Formula  System  Method  Remark  Result
O2* → 2 O* on Rh(211) with 1.7 nm⁻² of preadsorbed hexafluoroacetylacetonate  1.78 nm² cell, hfac: hexafluoroacetylacetonate  harmonic transition-state theory on r2SCAN+rVV10//rev-vdW-DF2  the same calculation in rev-vdW-DF2 missed its lab check on clean surfaces' barriers; the layer has a lower arrangement that the search missed; the search may have missed a lower arrangement of the layer; the slab's lower magnetic state isn't used  log10 of the forward rate coefficient in s⁻¹ at 200 °C 9.7; log10 of the forward rate coefficient in s⁻¹ at 300 °C 10.3; log10 of the forward rate coefficient in s⁻¹ at 400 °C 10.7; log10 of the site-normalized backward rate constant in s⁻¹ at unit coverages, 300 °C -13.5
the reaction chd* → cyclo[CH2CHCHCHCHCH]* + H* on Ir(111) precovered with 6.8 Cl per nm²  1.03 nm² cell, chd: 1,3-cyclohexadiene  harmonic transition-state theory on rev-vdW-DF2  this method missed its lab check on clean surfaces' barriers; the barrier may be too high, as the path starts above the reactants' lowest state; the layer rearranges into a higher form than its reference, and a lower one may exist; may be too fast, as any rise to the separated fragments isn't counted  log10 of the forward rate coefficient in s⁻¹ at 200 °C 7.5; log10 of the forward rate coefficient in s⁻¹ at 300 °C 8.5; log10 of the forward rate coefficient in s⁻¹ at 400 °C 9.2